DFT results

Q: What does HSE06+BSE give for monoclinic Si2H2Cl4 (space group P21/c, No. 14) (under 6 GPa)?
A: The binding energy of the lowest zero-momentum exciton is 1.085 eV, the energy of the lowest optically active exciton is 4.447 eV and the 589 nm refractive index with excitonic contributions included is 2.051.

Q: What does HSE06+BSE give for rhombohedral Sc2Al3BN6 (space group R3, No. 146)?
A: The binding energy of the lowest zero-momentum exciton is 0.584 eV, the energy of the lowest optically active exciton is 4.146 eV and the 589 nm refractive index with excitonic contributions included is 2.496.

Task: estimate the HSE06+BSE result for tetragonal Cs2InH5 (space group P4/mmm, No. 123) (uniaxially strained by +2% along [110], zero transverse strain).
Answer: binding energy of the lowest zero-momentum exciton 0.602 eV

Task: estimate the HSE06+BSE result for trigonal SrGeV2O8 (space group P-3, No. 147).
Answer: binding energy of the lowest zero-momentum exciton 1.867 eV, energy of the lowest optically active exciton 3.532 eV and 589 nm refractive index with excitonic contributions included 2.003

Task: estimate the HSE06+BSE result for NaScW2O8 (space group P-3m1).
Answer: binding energy of the lowest zero-momentum exciton 1.611 eV, energy of the lowest optically active exciton 4.303 eV, strong-absorption onset (α = 10 μm⁻¹) 4.579 eV, reflectivity at 589 nm 10.06 % and refractive index at a wavelength of 589 nm 1.929

Task: estimate the G0W0+BSE result for trigonal RbZnInCl6 (space group P312, No. 149).
Answer: binding energy of the lowest zero-momentum exciton 1.292 eV, energy of the lowest optically active exciton 5.542 eV and 589 nm refractive index with excitonic contributions included 1.753

Q: What does evGW+BSE give for NiMoF6 (space group R-3) (+2.4% uniaxial strain along [0001], other dimensions held)?
A: The binding energy of the lowest zero-momentum exciton is 3.306 eV and the energy of the lowest optically active exciton is 3.953 eV.

Q: What does HSE06+BSE give for orthorhombic CsRbLi2Br4 (space group Imm2, No. 44) (+1.2% [100]/[010] shear strain)?
A: The binding energy of the lowest zero-momentum exciton is 0.664 eV, the energy of the lowest optically active exciton is 4.654 eV and the 589 nm refractive index with excitonic contributions included is 1.835.

Task: estimate the HSE06+BSE result for orthorhombic LaTaO4 (remark: doubtful).
Answer: binding energy of the lowest zero-momentum exciton 0.428 eV and 589 nm refractive index with excitonic contributions included 2.244

Q: What does HSE06+BSE give for triclinic Na4Li4HfTiO8 (space group P-1, No. 2)?
A: The binding energy of the lowest zero-momentum exciton is 1.410 eV, the energy of the lowest optically active exciton is 3.480 eV and the 589 nm refractive index with excitonic contributions included is 1.972.

Task: estimate the HSE06+BSE result for monoclinic YTaO4 (space group P2/c, No. 13) (at the lattice parameters of TiTaO4).
Answer: binding energy of the lowest zero-momentum exciton 0.848 eV and 589 nm refractive index with excitonic contributions included 2.222

Task: estimate the HSE06+BSE result for orthorhombic SNF3 (space group Pnma, No. 62) (under 6 GPa).
Answer: binding energy of the lowest zero-momentum exciton 2.482 eV, energy of the lowest optically active exciton 3.979 eV and 589 nm refractive index with excitonic contributions included 1.666

Q: What does HSE06+BSE give for triclinic C6H4F8N2O6 (space group P-1, No. 2) (uniaxially strained by -1.5% along [100], zero transverse strain)?
A: The binding energy of the lowest zero-momentum exciton is 5.238 eV and the energy of the lowest optically active exciton is 3.885 eV.

Task: estimate the HSE06+BSE result for hexagonal LuCl3 (space group P63/m, No. 176) (at the lattice parameters of NpCl3) (remark: doubtful).
Answer: binding energy of the lowest zero-momentum exciton 0.621 eV and 589 nm refractive index with excitonic contributions included 2.111

Task: estimate the HSE06+BSE result for monoclinic Sr2LuNbO6 (space group C2/m, No. 12) (remark: doubtful).
Answer: binding energy of the lowest zero-momentum exciton 0.742 eV, energy of the lowest optically active exciton 4.125 eV and 589 nm refractive index with excitonic contributions included 2.138

Task: estimate the HSE06+BSE result for orthorhombic CdAlF5 (space group Immm, No. 71) (at the lattice parameters of CuAlF5).
Answer: binding energy of the lowest zero-momentum exciton 1.898 eV, reflectivity at 589 nm 3.420 % and refractive index at a wavelength of 589 nm 1.454